* ScRu₂Sb [Fm3̄m, no. 225], (210)-oriented surface: r²SCAN+rVV10 surface energy per unit area 2.46 J/m2
* BaTe4 [P21/c]: r2SCAN meta-GGA net magnetization 0.00 Bohr magnetons per atom
* TbGa₃ [Pm3̄m, no. 221]: r2SCAN meta-GGA formation energy -0.56 eV per atom
* Sc4AlN3 [Cmcm]: r2SCAN meta-GGA atomic volume 13.5 A^3/atom
* SrLaAl2O5F [Cmcm]: HSE06 hybrid DFT computed Eg^dir 5.20 eV, computed band gap with SOC 5.20 eV
* Na3Ag3As2 [R-3m]: the study of doping limits (r²SCAN, against HSE06's band edges) n-type pinning energy below the CBM -0.16 eV, p-type doping limit above the VBM -0.33 eV
* gallium monoxide (GaO) [Pnnm, no. 58]: HSE06 hybrid DFT atomic volume 15.6 A^3/atom
* Sr₁₆Co₇PtMo₈O₄₈ [P1̄, no. 2]: r²SCAN+U bulk modulus 141 GPa